Computed values

Crystal  Case  Functional  Electron affinity (EA) [eV]
BiBaS₂F  two-dimensional (2D) nanosheet  HSE06@PBE  4.37